Calculated properties

Crystal & Symmetry & Method & Shear modulus [GPa] & Young's modulus of elasticity [GPa] \\
\hline
Rh$_2$PtSn$_4$ & #166 & r2SCAN & 46 & 124 \\